BEEF-vdW gives a neutral Y vacancy in YCo3Cu2 (space group P6/mmm) (36-atom cell, from the pure elements) (remark: doubtful: it includes the strain energy of another functional's geometry) an E_form of 3.72 eV.
HSE06 gives a Cd dopant on an Al site in Heusler ScAu₂Al (on 1 of 8 sublattice sites) a DOS within ~0.4 eV of E_F of 0.364 states/eV per atom.
PBEsol gives TiPtCo₂ (space group P2₁/m, No. 11) an E_f of -0.46 eV per atom.
AM05 predicts that a Hg dopant on an In site in InGa₂BAs₄ (space group R3m, No. 160) (on 1 of 4 sublattice sites) has a DOS within ~0.4 eV of E_F of 0.092 states/eV per atom.
PBEsol+DMFT gives Ca₃MnN₄ (space group Pmn2₁, No. 31) a largest paramagnetic-state d-shell local moment at long times of 0.916 Bohr magnetons and a max. instantaneous d moment of 1.954 Bohr magnetons.
rMS-RPBEl gives a Pb dopant on an In site (site 2 of 2) in Pt₄Pd₅In₄ (space group P-1, No. 2) (on 1 of 8 sublattice sites) a DOS within ~0.4 eV of E_F of 0.465 states/eV per atom.
PBEsol gives Ta4Nb (space group I4/m) (remark: without LO-TO splitting) a highest-frequency Γ mode without LO–TO splitting of 182 cm-1.
N12 gives the (110) surface plane of Ca₃Zn₂Ga (space group P4/mmm, No. 123) (slab thickness = 10.2 Å) an E_vac − E_F of 2.70 eV.